hydrogen transfer from cyclo[CH2CH2CH2CHCH]* to the mixed Si–Ti-terminated C54-TiSi2(131) surface (axes a < b < c), giving cyclo[CH2CH2CHCHCH]* + H* was studied in r2SCAN+rVV10//rev-vdW-DF2 (remark: the same calculation in rev-vdW-DF2 missed its lab check), where its activation energy from the adsorbed reactant equals 0.67 eV and its saddle-point energy with respect to the gaseous reactant equals -0.73 eV. Within HSE06 on r2SCAN geometries, an O atom (bonded to 1 In and 2 Ga; 3.60 Å from the defect) at an O vacancy (charge +2; the missing O was bonded to 2 In and 2 Ga; nearest metals Ga at 2.0 Å, Ga at 2.1 Å, In at 2.6 Å, In at 2.7 Å and In at 3.6 Å) in amorphous indium-gallium oxide (3:1 In:Ga) (remark: such values missed their lab check; a learned potential made the glass) is found to have a ¹⁷O quadrupole coupling constant (C_Q) of 3.21 MHz. Within r2SCAN+rVV10, an O atom (in C11H10Co2O5; bonded to C, and to 3 Mo of the surface) of the adsorbed product of the step CCTBA → CO* + C11H10Co2O5* (CCTBA dissociates at its Co-C bond) on clean Mo(110) (surface coverage 0.89 nm⁻²) (remark: the product may have lower forms) is found to have an O–C bond length of 1.34 angstrom, a smallest r(O–Mo) to a substrate atom of 2.28 angstrom, a largest O(adsorbate)–Mo(surface) bond distance of 2.35 angstrom and a height z (z = 0 at the top heavy atom of the adsorbate-free surface) of 1.6 angstrom. The O primary knock-on atom (PKA) in magnesium monoxide (space group #225) (E_PKA = 81 eV, one run, T = 0 K, 184 atoms, CN = 6 (Mg), initial velocity along [0.63 1 -0.58], 40° off the PKA→bonded neighbor vector, impact parameter b = 0.9 Å to Mg 3.5 Å ahead) was studied in HSE06 on r2SCAN geometries (remark: not checked against measurements), where its maximum potential energy along the trajectory relative to the perfect crystal equals 51.82 eV.